Simulation summary

Compound; Space group; Case; Method; Result
orthorhombic CrB; -; XPS Cr 2p signal, reference: chromium, in space group 229; r²SCAN; "binding energy relative to the Fermi level 573.89 eV; chemical shift of the core level -0.37 eV; initial-state contribution to the core-level shift 0.05 eV; BE shift due to core-hole screening -0.43 eV"
Mg11Cu4In9; Cmmm; In 3d core level, reference: indium, in space group 139; r²SCAN; "binding energy relative to the Fermi level 443.79 eV; chemical shift of the core level -0.11 eV; initial-state contribution to the core-level shift -0.02 eV; BE shift due to core-hole screening -0.08 eV"
B20 FeGe; P213; Ge 3d core level, reference: germanium, in space group 227; r²SCAN; "binding energy relative to the Fermi level 29.04 eV; chemical shift of the core level -0.32 eV; initial-state contribution to the core-level shift 0.01 eV; BE shift due to core-hole screening -0.34 eV"
cubic TaW; Fd-3m; XPS W 4f7/2 signal; HSE; binding energy relative to the Fermi level 30.39 eV
α-IrSn4; -; XPS Ir 4f signal, reference: iridium, in space group 225; r²SCAN; "binding energy relative to the Fermi level 60.23 eV; chemical shift of the core level -0.57 eV; initial-state contribution to the core-level shift -0.87 eV; BE shift due to core-hole screening 0.30 eV"
orthorhombic IrSi; -; XPS Ir 4f signal, reference: iridium, in space group 225; r²SCAN; "binding energy relative to the Fermi level 60.26 eV; chemical shift of the core level -0.54 eV; initial-state contribution to the core-level shift -0.89 eV; BE shift due to core-hole screening 0.34 eV"
L12 ScAl3; -; XPS Sc 2p signal, reference: scandium, in space group 194; r²SCAN; "binding energy relative to the Fermi level 398.05 eV; chemical shift of the core level -0.25 eV; initial-state contribution to the core-level shift -0.50 eV; BE shift due to core-hole screening 0.25 eV"
hexagonal Ni3N; P6322; XPS N 1s signal, reference: TiN, in space group 225; r²SCAN; "binding energy relative to the Fermi level 398.36 eV; chemical shift of the core level 1.19 eV; initial-state contribution to the core-level shift 1.49 eV; BE shift due to core-hole screening -0.29 eV"
tetragonal SrAl4; I4/mmm; XPS Sr 3d signal, reference: strontium, in space group 225; r²SCAN; "binding energy relative to the Fermi level 133.36 eV; chemical shift of the core level -0.84 eV; initial-state contribution to the core-level shift -0.99 eV; BE shift due to core-hole screening 0.15 eV"
WCo7; P-6m2; Co 2p core level, reference: CoTe2, in space group 164; r²SCAN; "binding energy relative to the Fermi level 778.29 eV; chemical shift of the core level 0.23 eV; initial-state contribution to the core-level shift 0.72 eV; BE shift due to core-hole screening -0.49 eV"
MoAl5; P6322; Al 2p3/2 core level; HSE; binding energy relative to the Fermi level 72.75 eV
cubic YTi2Al20; Fd-3m; XPS Ti 2p signal, reference: titanium, in space group 194; r²SCAN; "binding energy relative to the Fermi level 453.30 eV; chemical shift of the core level -0.50 eV; initial-state contribution to the core-level shift -0.70 eV; BE shift due to core-hole screening 0.20 eV"
cubic Cr3Rh; Pm-3n; XPS Cr 2p signal, reference: chromium, in space group 229; r²SCAN; "binding energy relative to the Fermi level 573.29 eV; chemical shift of the core level -0.97 eV; initial-state contribution to the core-level shift -0.91 eV; BE shift due to core-hole screening -0.06 eV"
D019 Co3Pt; -; XPS Pt 4f signal, reference: platinum, in space group 225; r²SCAN; "binding energy relative to the Fermi level 71.73 eV; chemical shift of the core level 0.66 eV; initial-state contribution to the core-level shift 0.14 eV; BE shift due to core-hole screening 0.52 eV"
hexagonal Zr2InN; P63/mmc; XPS N 1s signal, reference: TiN, in space group 225; r²SCAN; "binding energy relative to the Fermi level 397.57 eV; chemical shift of the core level 0.40 eV; initial-state contribution to the core-level shift 0.40 eV; BE shift due to core-hole screening 0.00 eV"
hexagonal VB2; -; XPS B 1s signal, reference: ZrB2, in space group 191; r²SCAN; "binding energy relative to the Fermi level 188.24 eV; chemical shift of the core level 0.34 eV; initial-state contribution to the core-level shift 0.35 eV; BE shift due to core-hole screening -0.01 eV"